DFT results

According to RPBE//r2SCAN+rVV10, the reaction SiH2* → SiH* + H* (decomposition of an adsorbed fragment; the group's H moves to a surface Si atom that is two bonds from its site) bridging the two atoms of one dimer (Si and Si) on otherwise clean Si(001)-2×1 with one P atom at the nearest like top-layer site not bonded to the site (lateral cell area of 2.36 nm²) (remark: not checked against measurements) has an energy of reaction of -0.11 eV.